Compound; Symmetry; Method; Result
Bi4P3S; Pm; r2SCAN+rVV10; total magnetic moment per atom 0.00 Bohr magnetons per atom
ZrNb2C2; R-3m; r2SCAN meta-GGA; 300 K resistivity of 8-nm-wide square nanowires calculated with the r²SCAN functional 40.3 micro-ohm cm